DFT results

Compound & Space group & Theory & E_form [eV per atom] \\
\hline
AgBiRuO4 & No. 53 & r²SCAN+rVV10 & -0.96 \\